DFT results

With PET-MAD-S 1.6 (machine-learned potential), we obtain for Sr3Bi2 [P-3m1] a relative total energy (R$\bar{3}$ phase taken as zero) of 17.96 meV/atom.